Crystal  Case  Functional  Remark  Activation energy of the vacancy hop relative to Hf's own (barrier difference less binding) [eV]
substitutional Au on the Hf site in amorphous Hf41Si11N48  mean over sites  PBEsol on r2SCAN geometries  not checked against measurements; a learned potential made the glass; some hops differ from the host atom's; some hops end in hardly any well; sites were chosen for an easy hop of the host's atom  -0.77